{"compound": "TiO2 (anatase, 8 f.u.) with Ti partially replaced by 1 La and 1 Ta", "system": "lowest-energy config. found, stress σ = 0, s.g. P1, ideal anatase axes a ≤ b", "method": "LDA", "remark": "not checked against measurements; the cell is polar, so this may be a frozen ferroelectric's response; includes local shifts around the defects", "ionic polarisation using formal charges [μC cm⁻²]": 7.7}